When CuSrBaAs2 (Cmc21) (+4.5% shear strain between [001] and [010]) is calculated with GGA-PBEsol, the density of electronic states g(E) within roughly 0.2 eV on either side of the Fermi level is 0.605 states/eV per atom, the energy relative to the unstrained structure is 3.236 meV/atom and the τ is 0.870 GPa.